[r2SCAN + harmonic transition-state theory] unsaturated Si bond (backing atoms Ge, Ge, O) in the vicinity of the boundary between HfO2/SiO2 and Si0.75Ge0.25(001) constrained to the Si in-plane lattice parameter, 0.4 Å into the Si0.75Ge0.25 from interface 4, the lower (001) face of Si0.75Ge0.25 against SiO2, total charge 0, reaction: Si-H + H′2 → Si-H′ + HH′ (remark: one path at one site in one model; the reactants have a lower arrangement; only H's modes are counted; no tunnelling; the same calculation in HSE06 missed its lab check): k_H/k_D for the forward reaction at 125 °C = 2.5, k_H/k_D for the forward reaction at 400 °C = 2.2
[ωB97M-V//r2SCAN+rVV10] a-Al2O3 (7.2 OH/nm²), reaction O-H* + RuCpEt(CO)2 → O-Ru(C5H5)(CO)2* + C2H6 (RuCpEt(CO)2 = dicarbonyl(cyclopentadienyl)(ethyl)ruthenium), 1.11 nm² periodic slab model (remark: not checked against measurements; one patch of a glass that a learned potential made; the slab has a lower form): ΔE_r for forming the adsorbed products from the non-interacting reactants = -1.17 eV, E(separated products) − E(separated reactants) = -0.94 eV, by-product desorption energy = 0.23 eV
[r2SCAN+rVV10//rev-vdW-DF2] dissociation of CH3CCH* into CH2CCH* and H* on N-terminated ε-TaN(10-11) (remark: the same calculation in rev-vdW-DF2 missed its lab check): activation energy (E_a) relative to the adsorbed reactant state = 0.48 eV, transition-state energy referenced to the vapor-phase reactant = -3.40 eV
[ωB97M-V//ωB97X-D3(BJ)] the gas-phase dissociation RuOBr⁺ → RuBr⁺ + O (remark: not checked against measurements; a ground state's spin is unsure): reaction energy for dissociation at 0 K = 3.56 eV
[PBEsol ΔSCF on r2SCAN+rVV10 geometries] pristine NiSi(010) in the Pnma setting with b as the smallest lattice parameter, C atom (bonded to 3 H and Al, and to Ni of the surface) of intact adsorbed AlMe2Cl, areal coverage of 0.89 per square nanometer (remark: its lab check passed, but had no case like this; the thin slab distorts; the surface is metastable, as it has a lower form; at best metastable, as a reacted form is lower): C 1s binding energy (referenced to the Fermi level, calibrated to one measured line) = 283.68 eV
[rev-vdW-DF2] the reaction CH3CH2CHCH2* → CH3CHCHCH2* + H* on Rh(211) (remark: not checked against measurements): Δ_rE for separately adsorbed species = -0.55 eV
[HISS] O vacancy near the interface of amorphous HfO2 on single-layer WSe2, site in the amorphous HfO2 film, 5.0 Å off interface 2, CN = 3 (Hf) (remark: one site in one model; one charge is only metastable; the same calculation in HSE06 missed its lab check): (+1/0) charge transition level above the VBM of monolayer WSe2 = 1.83 eV
[scalar-relativistic r2SCAN] isolated P⁰–Sn⁰ atom pair, most stable electronic state found within the spin-unrestricted approach: net unpaired electron count at an internuclear distance of 2 Å = 1, net unpaired electron count at an internuclear distance of 2.2 Å = 1
[HISS] GaN, Sb_Ga center, overall spin moment 1 μB when the defect charge is +1, 0 μB when it is 0 (remark: such values missed their lab check): Franck-Condon photoionization energy for electron release from charge 0 = 2.46 eV, vertical luminescence energy for valence-band hole capture, initial defect charge 0 = 1.60 eV
[r2SCAN+rVV10//rev-vdW-DF2] the reaction MoF6* + H* → MoF5* + HF* on Si-terminated tetragonal MoSi2(112) precovered with 7.3 H per nm², 1.24 nm² cell (remark: the same calculation in rev-vdW-DF2 missed its lab check on clean surfaces' barriers; the surface itself rearranges; the layer rearranges into a higher form than its reference, and a lower one may exist; a ligand has nearly left the adsorbed molecule; a lower path, on which other bonds change too, may exist): activation energy E_a (reference: reactants adsorbed separately) = 2.57 eV
[HISS] near-interfacial Si DB (three back bonds to C) with added F in a stack of SiO2 on (11-20)-face 4H-SiC, 0.8 Å deep in the 4H-SiC, measured from interface 2 (remark: one site in one model; shallow levels aren't counted; a lower structure may be missing): charge state stable throughout the bandgap of 4H-SiC = 0.00 e
[HSE06-D3//r2SCAN+rVV10] OH on H-terminated diamond(100)-(2×1), one H per dimer atom, coverage 0.99 per nm², reacted: OH2 (with H from the surface, unbound) (remark: not checked against measurements): reactive adsorption energy from the gas (negative if exothermic) = -0.95 eV
[r2SCAN+rVV10] butanal adsorbed on Co(0001), with a full layer of H in fcc hollows, coverage 1.19 per nm², intact (remark: not checked against measurements; at best metastable, as a reacted form is lower in r2SCAN+rVV10): adsorption energy, negative when adsorption is favourable = -0.48 eV
[DFT-PBEsol] Al-doped polar orthorhombic Hf0.5Zr0.5O2 (Pca2₁) with Al on 6.25% of cation sites and charge-compensating vacancies on 1.56% of O sites, epitaxially strained to the (111) plane of the polar phase at +1% biaxial strain, in its own lowest-energy orientation, single Hf15Zr15Al2O63 SQS (remark: not checked against measurements): energy relative to the polar orthorhombic Pca2_1 film = 0.0 meV per formula unit
[optB88-vdW//rev-vdW-DF2] loss of one H atom from adsorbed H2O to the Al/Rh-terminated RhAl(110) surface, leaving OH* and H* (remark: not checked against measurements): Δ_rE for separately adsorbed species = -0.64 eV
[DFT-r2SCAN] AlN, H_i–V_Al complex, charge 0, Cs symmetry, local vibrational mode: the highest of 3, mainly a stretch of N-H (remark: the ground state's spin is unsure): wave number within the harmonic approximation = 3344 cm^-1, harmonic frequency with the defect's H replaced by D = 2440 cm^-1, harmonic vibrational frequency with one ¹⁴N atom 1.03 Å from the defect's H replaced by ¹⁵N = 3336 cm^-1